Calculated properties

[rev-vdW-DF2] transition state for N diffusion into Ni/Si-terminated NiSi(010), axes b < a < c, the most weakly bound atom of an adsorbed layer of 10.4 N atoms/nm² (6 per cell), with the others left on the surface, between its most stable site up to 2.15 Å deep and that 2.15 to 4.3 Å deep (remark: a whole plane shifted sideways, so it may depend on the slab's size): smaller of the two nitrogen normal-mode frequencies transverse to the reaction path with the host immobilized = 509 cm^-1, wavenumber ν̃ of the higher of two localised N modes across the path in a static lattice = 592 cm^-1
[r²SCAN+rVV10] CF2 adsorbate on fluorinated anatase TiO2(001), σ(terminal F) = 4.7 nm⁻², molecularly adsorbed at 0.78 per nm² (remark: distant slab atoms move, so it may depend on the cell's size; the real surface's reconstruction is left out; at best metastable, as a reacted form is lower in r2SCAN+rVV10): total Bader charge summed over the adsorbate atoms, net of nuclear charge = 0.17 e, vacuum-level change caused by the adsorbate = 0.09 eV
[r²SCAN] amorphous In-Ga-Zn oxide (In:Ga:Zn = 5:1:3), O atom (bonded to 1 In and 3 Zn; 3.36 Å from the defect) at an O vacancy (charge 0; the missing O was bonded to 2 In, 1 Ga and 1 Zn; nearest metals In at 1.7 Å, In at 1.9 Å, Zn at 2.6 Å, Ga at 3.2 Å and Ga at 3.3 Å) (remark: such values missed their lab check; a learned potential made the glass): C_Q (e²qQ/h) of ¹⁷O = 2.66 MHz, EFG asymmetry parameter η = 0.59
[transition-state theory on r²SCAN+rVV10] α-cristobalite SiO2(101) surface with a single-silanol density of 4.9 nm⁻², reaction O-WCl4* + N2H4 → O-WCl3(NHNH2)* + HCl (co-reactant's ligand exchange; following O-H* + WCl5 → O-WCl4* + HCl; the grafted W is bonded to one O and one OH of the surface), 1.63 nm² surface cell (remark: this method missed its lab check on barriers; the products lie above the transition state; the saddle may be that of another motion): lg(k/s⁻¹), adsorbed state → TS, at 100 °C = -3.3, lg(k/s⁻¹), adsorbed state → TS, at 200 °C = 0.1, lg(k/s⁻¹), adsorbed state → TS, at 300 °C = 2.4, lg(k/s⁻¹), adsorbed state → TS, at 400 °C = 4.0
[r²SCAN] near-interface H_i at the GaAs(110)/HfO2 interface, 6.2 Å into the GaAs from interface 2, the lower (110) face of GaAs against HfO2, bonded to 1 As + 1 Ga at charge +1, bonded to 1 Ga at charge -1 (remark: one site in one model; its depth differs with its charge; the same calculation in HSE06 missed its lab check): (+1/-1) charge transition level above the VBM of GaAs = 0.59 eV
[G0W0@ωB97X-D3(BJ)//ωB97X-D3(BJ)] gaseous Mo(MeCp)(NO), name: (methylcyclopentadienyl)(nitrosyl)molybdenum (remark: not checked against measurements; a ground state's spin is unsure): binding energy of occupied level 19, counted from the highest, with levels of like energy grouped = 15.1 eV, binding energy of occupied level 20, counted from the highest, with levels of like energy grouped = 17.1 eV, binding energy of occupied level 21, counted from the highest, with levels of like energy grouped = 18.0 eV, binding energy of occupied level 22, counted from the highest, with levels of like energy grouped = 18.4 eV, binding energy of occupied level 23, counted from the highest, with levels of like energy grouped = 19.9 eV, binding energy of occupied level 24, counted from the highest, with levels of like energy grouped = 20.3 eV
[ωB97X-D3(BJ)] transition state of the gas-phase abstraction Cu(acac)2 + O → Cu(CH3C(O)CHC(CH2)O)(acac) + OH, quartet path; acac: acetylacetonate: length of the C-H bond being cleaved = 1.27 Å, MBO of the breaking C–H bond = 0.59, O-H distance (forming bond) = 1.25 Å, MBO(O···H) for the bond being formed = 0.46
[r²SCAN molecular dynamics] hydroxylated α-Al2O3(0001), with 5.1 terminal OH and 5.1 bridging OH per nm², recoil ejection of Al(OH) from the surface, COM kick to Al(OH) along the outward normal, E_recoil = 14.98 eV, 3 Al-O bonds to slab, group's Al at depth 2.31 Å from topmost atom, A_cell = 1.37 nm², T = 0 K, one run: E_kin,⊥(Al(OH)) at t = 108.79 fs = 0.63 eV
[HSE] β-gallium(III) oxide in #12, nearest-neighbor Ca_{Ga}–Si_{Ga} pair, charge +1, spin 1/2, on the Ga site with 4 O at a mean 1.84 Å and the Ga site with 6 O at a mean 2.00 Å, about C1 symmetry, nucleus: Ga with 4 O at 1.81 to 1.91 Å, 1.91 Å from the atom with the most spin (remark: the isotropic part lacks core polarization): smallest-magnitude principal value of the ⁶⁹Ga hyperfine tensor = -70.5 MHz, ⁶⁹Ga A-tensor eigenvalue of intermediate magnitude = -74.9 MHz, ⁶⁹Ga principal hyperfine coupling constant (largest in magnitude) = -77.2 MHz
[r²SCAN] ditungsten nitride in #141, Mn_{i} diffusion: net Bader charge of the Mn atom in the transition state = 0.22 e, local magnetic moment on Mn in the transition state = 1.23 Bohr magnetons, saddle-point relaxation volume = 17.8 Å3, minimum Mn-N distance at the transition state = 2.06 Å, minimum Mn-W distance at the transition state = 2.13 Å
[r²SCAN+rVV10] β-Si3N4(0001) with 6.0 OH and 6.0 NH per nm², band of the rock of CH3 bonded to N (the 2nd highest in wavenumber of 3 such; 3 modes per cell) at the reacting site after the step O-H* + Hf(NMe2)4 → O-Hf(NMe2)3* + HNMe2, 1.5 nm² cell (remark: not checked against measurements; the product may have lower forms): IR intensity per cell with the field normal to the surface = 3.3 km/mol
[r²SCAN] PdSi in Pnma, MnP-type structure, axes b < a < c, in tension along [010], other stresses relaxed: transverse strain perpendicular to the loading direction and to [100] at 1% tensile strain = -0.5 %, transverse strain perpendicular to the loading direction and to [100] at 2.5% tensile strain = -1.1 %, transverse strain perpendicular to the loading direction and to [100] at 5% tensile strain = -2.2 %, transverse strain perpendicular to the loading direction and to [100] at 7.5% tensile strain = -3.4 %, transverse strain perpendicular to the loading direction and to [100] at 10% tensile strain = -4.6 %, transverse strain perpendicular to the loading direction and to [100] at 12.5% tensile strain = -5.7 %
[r²SCAN+rVV10] pristine copper (111) substrate, O atom (bonded to C and P; one of 3 alike) of intact adsorbed PO(OMe)3, surface coverage 1.14 nm⁻²: d(O–C) = 1.45 Å, d(O–P) = 1.57 Å, vertical offset Δz from the highest non-H atom of the pre-adsorption surface = 4.2 Å
[optB86b-vdW on r²SCAN geometries] Nb4N3 in #139, vacancy-assisted Ir migration, substitutional on the Nb site, paired with a Nb vacancy, chemical potentials limited by the elemental phases or spontaneous vacancy formation, competing compounds neglected (remark: the same calculation in r2SCAN missed its lab check; diffusion in real samples may be far faster): Nb-rich activation energy for diffusion via equilibrium vacancies = 5.03 eV, N-rich activation energy for diffusion via equilibrium vacancies = 3.01 eV
[r²SCAN+rVV10] hydroxyl-covered monoclinic ZrO2(001) with a bridging OH density of 7.5 × 10¹⁴ cm⁻², surface O atom (bonded to H and 2 Zr, and to Hf of the adsorbate; level with the adsorbate-free surface's top heavy atom) beside the adsorbed product of the step O-H* + Hf(NMe2)4 → O-Hf(NMe2)3* + HNMe2, surface coverage 0.93 nm⁻² (remark: the product may have lower forms): d(O–H) = 0.96 Å, min. O-Zr bond distance = 2.18 Å, O-Zr bond length (max) = 2.39 Å, d(O–Hf_ads) = 2.20 Å
[HSE] interstitial H near the interface of Al2O3 on cation-terminated In0.5Ga0.5As(001), 4.3 Å into the In0.5Ga0.5As from interface 1, the upper cation-terminated (001) face of In0.5Ga0.5As against Al2O3, bonded to 1 As at charge +1, bonded to 1 Ga at charge -1 (remark: one site in one model; one charge is only metastable; its depth differs with its charge; this method missed its lab check): (+1/0) charge transition level above the VBM of In0.5Ga0.5As = 1.09 eV, trap level (+1/0) below E_C of In0.5Ga0.5As = -0.57 eV, thermodynamic transition level ε(+1/0) relative to the valence band maximum of amorphous Al2O3 = 3.48 eV, separation between the amorphous Al2O3 conduction-band edge and the +1/0 trap level, E_C − E_t = 1.96 eV, (+1/-1) charge transition level above the VBM of In0.5Ga0.5As = 0.73 eV, trap level (+1/-1) below E_C of In0.5Ga0.5As = -0.21 eV